{"compound": "(001)-oriented alpha-Fe surface", "system": "10.1 Å thick", "method": "GGA-PBEsol", "electron work function [eV]": 4.03, "measured": "work function = 4.68 eV (bcc, single crystal, (001) face)"}
{"compound": "AgSc", "system": "(110) slab, thickness t ≈ 7 Å", "method": "GGA-PBE", "electron work function [eV]": 3.54}
{"compound": "(001)-oriented CrB-type NiB surface", "system": "7.5 Å thick", "method": "DFT-LDA", "electron work function [eV]": 5.42}
{"compound": "TiSSe", "system": "neutral vacancy on the Se sublattice (V(Se)) in a sheet, 36 atoms/cell", "method": "DFT-LDA", "remark": "doubtful", "electron work function [eV]": 5.62}
{"compound": "(100)-oriented InAgSe2 surface", "space_group": "P4/nmm", "system": "5.9 Å thick", "method": "PBE+D3(BJ)", "electron work function [eV]": 4.71}
{"compound": "(0001)-oriented corundum-type Ti2O3 surface", "space_group": "R-3c", "system": "9.3 Å thick", "method": "GGA-PBEsol", "electron work function [eV]": 3.20, "measured": "Ti2O3 (R-3c): work function = 3.9 eV (single crystal, (10-12) face, UHV cleaved)"}
{"compound": "(100)-oriented WTaN2 surface", "space_group": "Pmn2_1", "system": "4.6 Å thick", "method": "WC", "electron work function [eV]": 3.39}
{"compound": "(110)-oriented TaHfC2 surface", "space_group": "P4/mmm", "system": "6.8 Å thick", "method": "optB88-vdW", "electron work function [eV]": 3.53}
{"compound": "(110)-oriented Heusler Co2MnSb surface", "space_group": "Fm-3m", "system": "4.2 Å thick", "method": "GGA-PBEsol", "electron work function [eV]": 4.40}
{"compound": "(001)-oriented ZnHg2Be surface", "space_group": "P2_1", "system": "6.3 Å thick", "method": "PBE+D3(BJ)", "electron work function [eV]": 4.21}
{"compound": "ordered Hf0.5Zr0.5SeTe", "space_group": "P2/m", "system": "2D slab, 1-layer slab", "method": "revPBE", "electron work function [eV]": 4.80}
{"compound": "(11-20)-oriented WC-type TaN surface", "system": "7.3 Å thick", "method": "rev-vdW-DF2", "electron work function [eV]": 4.65, "measured": "TaN (phase not stated): work function = 4.3 eV (film, approximate, gate metal)"}